| Compound | Space group | Functional | Result |
|---|---|---|---|
| Rb4VTe4 | P42/nmc | r2SCAN + SOC | orbital moments (spins along c, V) -0.039 μB; orbital moments (spins along c, Te) 0.004 μB; orbital moments (spins along a, V) -0.020 μB; orbital moments (spins along a, Te) 0.005 μB |
| TaBa₃P₃O | #62 | r2SCAN+rVV10 | bulk over shear modulus 2.52; longitudinal sound speed 3.80 km/s; transverse sound speed 1.94 km/s; mean sound speed 2.17 km/s; Debye temperature 208 K; minimum lattice thermal conductivity 0.44 W/(m K) |